* low-density amorphous structure of InGaZnO4 at 5.53 grams per cubic centimetre, Zn atom (bonded to 5 O; 3.21 Å from the defect) at an O vacancy holding two H (charge 0; as two H on metals; the missing O was bonded to 2 In and 1 Zn; nearest metals In at 2.0 Å, Zn at 2.1 Å, In at 2.1 Å, Zn at 3.6 Å and Zn at 3.6 Å): HSE06 on r2SCAN geometries (remark: such values missed their lab check; a learned potential made the glass) C_Q(⁶⁷Zn) -17.0 MHz